Simulation summary

compound & space group & case & functional & remark & result \\
\hline
4H-carborundum & P6_3mc & (O_{C}–v_{C}) defect complex, on the hexagonal site of C and the quasi-cubic site of C, net spin 1 μB at charge +3 and 0 μB at charge +2 & DD-r2SCAN + one-dimensional multiphonon theory with HSE06 coupling & one charge is never the lowest (negative U); the pair isn't bound at some charges; the repulsion is overstated; such values missed their lab check badly, and real capture can be far faster & hole capture cross-section σp at room temperature via direct multiphonon emission, defect charge q = +2 before capture 5.6e-20 cm² \\
vacant oxygen site near the boundary between amorphous SiO2 and the (-201) face of β-phase Ga2O3 & - & 3.8 Å into the β-Ga2O3 from interface 2, at a site bonded to 3 Ga & HSE06 hybrid DFT & one site in one model; this method missed its lab check; includes rebonding & ΔQ = (Σ mi ΔR_i²)^½ between charge states +2 and 0 12.2 amu^½ Å \\
Mo-site-doped 2H-MoTe2 (P63/mmc) with an atomic ratio Sn/(Mo + Sn) of 4.17% (5.4×10²⁰ cm⁻³) & - & bulk layered crystal, periodic array of neutral dopants, at the undoped r2SCAN+rVV10 lattice, no spin-orbit coupling & r2SCAN on r2SCAN+rVV10 geometries & not checked against measurements & calculated ⟨E⟩ − Ev of the minority-spin impurity band in the bandgap 0.43 eV; calculated E_bottom(in-gap impurity band, minority spin) − E_VBM 0.00 eV; calculated top of the minority-spin in-gap impurity band relative to the VBM 0.56 eV; filling fraction of the minority-spin dopant-induced band in the bandgap 33 %; Sn site-projected character of the minority-spin impurity band (IB) within the bandgap 2 %; proportion of the impurity-induced minority-spin gap states on the tin atom's nearest neighbours 6 % \\
tantalum monocarbide & Fm-3m & vanadium substituting for tantalum & RPBE on r2SCAN geometries & - & μ(V) 0.37 Bohr magnetons \\